First-principles data

With DFT-r2SCAN, we obtain for the tantalum tungsten molybdenum nitride Ta3WMo4N4 [P4mm, No. 99] (+1.5% biaxial strain in the (001) plane, other dimensions held) a density of states within about 0.4 eV of the Fermi level of 0.311 states/eV per atom.
With PBE+U, we obtain for the samarium bismuth vanadium oxide SmBiV2O8 [I-4m2, No. 119] a lattice constant a of 7.383 Å and a lattice constant c of 6.473 Å.
Calculations on ordered Ta0.5Nb0.5N [P-6m2, No. 187] (+2% biaxial strain in the (0001) plane) with DFT-PBE yield a lattice constant a of 3.032 Å, a lattice constant c of 5.534 Å, a density of 11.37 g/cm³, a mean distance to the nearest neighbour of 2.230 Å, a shortest distance from Ta to its first shell of neighbours of 2.228 Å and a longest distance from Ta to its first shell of neighbours of 2.228 Å.
Calculations on the lead zinc sulfide PbZnS2 [P3m1, No. 156] (on the lattice of HgZnS2) with PET-MAD-S 1.6 (machine-learned potential) yield a lowest optical phonon at the zone centre (negative if imaginary) of -31.71 cm⁻¹.
Calculations on B1 potassium hydride with DFT-PBE yield a hole mass (harmonic mean over directions) of 1.249 m_e.
Calculations on Pb2HfTaO6 [P4/mmm] (+1% biaxial strain in the (001) plane) with DFT-PBE yield a density of states within about 0.2 eV of the Fermi level of 0.330 states/eV per atom.
Calculations on the Ni-Cu-Al compound NiCu3Al4 [Pmmm, No. 47] (+1.2% uniaxial strain along [100]) with PET-OMat-S (machine-learned potential) yield an energy relative to the unstrained cell of 0.126 meV/atom and a uniaxial stress, positive in tension of 0.255 GPa.
With GFN1-xTB (tight binding), we obtain for a nanosheet of WMoS2Se2 (+3.2% biaxial strain in its plane) a lowest optical phonon at the zone centre (negative if imaginary) of 55.11 cm⁻¹.